Computed values

Task: estimate the r2SCAN+rVV10 result for the band of the Si-O stretch of O bonded to Hf and Si (mixed with the Hf-O stretch of O bonded to Hf and Si; one mode per cell) at the reacting site before the step O-HfCl3* + tBuOH → O-HfCl2(OtBu)* + HCl (earlier: HfCl4 binds at O-H and loses Cl as HCl) on OH-terminated α-cristobalite SiO2(101) with 4.9 single Si-OH groups per nm² (simulation cell of 1.6 nm²).
Answer: average bond length for the stretching mode 1.620 Å, interatomic force constant along the bond axis, from the Cartesian Hessian 23.5 eV/Å² and participation of the named motion in the band 53 %

Task: estimate the rev-vdW-DF2 result for the band of the Si-Cl stretch of Cl bonded to Si (the lower in wavenumber of 2 such; one mode per cell) at the reacting site after the step O-Si(SiCl3)Cl2* + H2O → O-Si(SiCl3)Cl(OH)* + HCl (earlier: Si2Cl6 binds at O-H and loses Cl as HCl; SiCl3 = trichlorosilyl) on amorphous InGaZnO4 slab bearing 6.9 OH per square nanometer of surface (simulation cell of 1.2 nm²) (remark: one small patch, and a learned potential made the glass; the product may have lower forms).
Answer: average bond length for the stretching mode 2.125 Å

Task: estimate the r2SCAN+rVV10 result for the band of the O-H stretch of weakly hydrogen-bonded OH bonded to Al (one mode per cell) at the reacting site after the step O-H* + HfCl4 → O-HfCl3* + HCl on surface-hydroxylated α-Al2O3(1-102) with both non-bridging (4.1 nm⁻²) and bridging (4.1 nm⁻²) OH (simulation cell of 1.2 nm²) (remark: the product may have lower forms).
Answer: average bond length for the stretching mode 0.959 Å, interatomic force constant along the bond axis, from the Cartesian Hessian 50.3 eV/Å² and H···Cl H-bond distance 2.49 Å